Task: estimate the r2SCAN shifted to the HSE06 gap result for Li3ReO4 (P2/c, #13).
Answer: theoretical absorption onset relative to the band gap 0.22 eV, direct optical absorption onset E_onset at 10 μm⁻¹ 2.32 eV, absorption coefficient at 589 nm from direct transitions 1.3 per μm and photovoltaic efficiency limit of a 0.5 μm film from direct optical transitions 24.1 %

Q: What does r2SCAN give for MgPt2In2 (Pmmn)?
A: The ε″ (interband, 0.5 eV) is 71, the ε″ (interband, 0.75 eV) is 44, the ε″ (interband, 1 eV) is 25, the ε″ (interband, 1.25 eV) is 14, the ε″ (interband, 1.5 eV) is 11 and the ε″ (interband, 2 eV) is 8.4.